Computed values

| Crystal | Space group | System | Functional | Remark | Mean electron effective mass [m_e] |
|---|---|---|---|---|---|
| C6H12N2O8 | P-1 | at 2 GPa | HISS | doubtful | 3.57 |
| CaGa$_2$Se$_2$Te$_2$ | Cccm | - | DFT-PBEsol | - | 0.31 |
| C$_{22}$H$_8$S$_6$ | P-1 | 1 GPa | HISS | - | 7.10 |
| Na2BeSnP2 | P3m1 | - | N12 | - | 0.44 |